With HSE06+D3(BJ), we obtain for a neutral Ta-on-Sn antisite (site 1 of 2) in Sn3TaS8 (P-3m1, No. 164) (cell size N_atoms = 36) a density of states within about 0.4 eV of the Fermi energy of 0.181 states/eV per atom.
Calculations on Ga substituting for Al (3-fold site) in Ba2Sr3Al5Sn (P-6m2) (1 in 20) with DFT-r2SCAN (remark: doubtful) yield a density of states within about 0.4 eV of the Fermi energy of 0.321 states/eV per atom.
With r²SCAN+rVV10, we obtain for a neutral missing Ni atom in Ni4ZrHf2Si4 (C2/m, No. 12) (cell size N_atoms = 33) a density of states within about 0.4 eV of the Fermi energy of 0.366 states/eV per atom.
With MS1, we obtain for TiTa2SiC4 (P3m1, No. 156) a density of states within about 0.4 eV of the Fermi energy of 0.369 states/eV per atom.
With r²SCAN+D3(BJ)-ATM, we obtain for a neutral Pd-on-Ag antisite (next to 8 Ba) in Ag5PdBa6 (C2/m, No. 12) (cell size N_atoms = 36) a density of states within about 0.4 eV of the Fermi energy of 0.720 states/eV per atom.
With HISS, we obtain for a neutral Mg vacancy in MgYPd5P2 (P4/mmm) (36-atom cell) a density of states within about 0.4 eV of the Fermi energy of 0.184 states/eV per atom.
Calculations on MoNb2TaS8 (Pmm2, No. 25) with optB88-vdW yield a density of states within about 0.4 eV of the Fermi energy of 0.582 states/eV per atom.
Calculations on a neutral interstitial C atom in AgZr4 (I4/mmm, No. 139) (cell size N_atoms = 25) with r²SCAN+SOC yield a density of states within about 0.4 eV of the Fermi energy of 0.913 states/eV per atom.
With DFT-r2SCAN, we obtain for a neutral native Cu interstitial in Sn5Cu6Au (P-6m2, No. 187) (cell size N_atoms = 36) a density of states within about 0.4 eV of the Fermi energy of 0.341 states/eV per atom.
With r²SCAN+D3(BJ), we obtain for a neutral Se-on-Pt antisite (site 2 of 2) in Pt4SnSe10 (P-3m1, No. 164) (cell size N_atoms = 45) a density of states within about 0.4 eV of the Fermi energy of 0.151 states/eV per atom.
With DFT-HSE06, we obtain for Pb incorporated on the Ti sublattice (next to 4 Nb and 8 Si) in VNbTi2Si4 (Pmmm, No. 47) (12.5% Pb-doped) a density of states within about 0.4 eV of the Fermi energy of 0.373 states/eV per atom.
Calculations on a neutral missing Ti atom in Al5RhTi (P4/mmm, No. 123) (cell size N_atoms = 28) with DFT-HSE06 yield a density of states within about 0.4 eV of the Fermi energy of 0.280 states/eV per atom.
Calculations on a neutral missing Hf atom in CoV3Hf2 (R-3m, No. 166) (cell size N_atoms = 24) with DFT-PBEsol yield a density of states within about 0.4 eV of the Fermi energy of 1.269 states/eV per atom.
Calculations on Sn2Mo2Se5S3 (Pm, No. 6) with DFT-PBEsol yield a density of states within about 0.4 eV of the Fermi energy of 0.394 states/eV per atom.
Calculations on O incorporated on the N sublattice (next to 6 Mo) in Mo3TiN4 (P63/mmc, No. 194) (substituted fraction x = 1/16) with HSE12s yield a density of states within about 0.4 eV of the Fermi energy of 0.407 states/eV per atom.
Calculations on Al substituting for In in TiAl3-type Pd3In (I4/mmm) (1 in 8) with BEEF-vdW yield a density of states within about 0.4 eV of the Fermi energy of 0.511 states/eV per atom.
With optPBE-vdW, we obtain for TiCoInS3 (P21/m, No. 11) a density of states within about 0.4 eV of the Fermi energy of 0.470 states/eV per atom, a spin polarisation near the Fermi level of -12.47 % and a maximum spin magnetic moment on a single atom of 1.099 μ_B.
Calculations on Pt incorporated on the Al sublattice (site 2 of 2) in D022 Al3Ti (substituted fraction x = 1/27) with r²SCAN+SOC yield a density of states within about 0.4 eV of the Fermi energy of 0.498 states/eV per atom.
With DFT-PBEsol, we obtain for a neutral N interstitial in LaScC (Pmmn) (36-atom cell) a density of states within about 0.4 eV of the Fermi energy of 0.854 states/eV per atom.
Calculations on PtSSe (P-3m1) with r²SCAN+rVV10 yield a density of states within about 0.4 eV of the Fermi energy of 0.117 states/eV per atom.
Calculations on Pd3Pt3Y2 (Pmmm, No. 47) with DFT-PBEsol yield a density of states within about 0.4 eV of the Fermi energy of 0.662 states/eV per atom.
With DFT-PBEsol, we obtain for a neutral In-on-Ca antisite in CaIn2Bi (P4/mmm) (32-atom cell) a density of states within about 0.4 eV of the Fermi energy of 0.458 states/eV per atom.
With DFT-r2SCAN, we obtain for a substitutional Be impurity in hexagonal close-packed Ru (substituted fraction x = 1/36) a density of states within about 0.4 eV of the Fermi energy of 0.806 states/eV per atom.
Calculations on a neutral missing Co atom (4-fold site) in Co7Ti4Ge6 (Im-3m, No. 229) (cell size N_atoms = 34) with MS1 (remark: doubtful: the average over energy may be far from the value at the Fermi level itself, and can even change the other way) yield a density of states within about 0.4 eV of the Fermi energy of 0.621 states/eV per atom.